According to LDA, Mo3AsP2 (R32) has an atomic volume of 14.5 Å^3/atom.

According to GGA-PBEsol, GaIn3N3Sb (R3m) has a lowest optical-branch frequency at the BZ center (negative for an imaginary mode) of 37.49 cm^-1.

According to GGA-PBEsol, LiNbO3-type zinc metatitanate (R3c) ((0001)-plane biaxial strain: -1.5%) has an elastic strain energy of 5.539 meV/atom and a ⟨σ_∥⟩ (tension positive) of -5.851 GPa.

According to r²SCAN, InBPSb (R3m) (remark: without LO-TO splitting) has a highest optical phonon frequency at Γ of 632 cm^-1.

According to PET-MAD-S 1.6 (machine-learned potential), ZnCdGeSe4 (I-4) has a ΔE_f of -0.60 eV atom⁻¹.

At the HSE level, Ta4Ru3Al (P4/mmm) shows a ΔE_f of -0.40 eV atom⁻¹.

At the r²SCAN+SOC level, ordered In0.5Sc1.5NAs (P3m1) shows a ΔE_f of -0.89 eV atom⁻¹.

At the TASK level, HgAgFrS2 (I-4m2) shows a m_e* of 0.28 m0.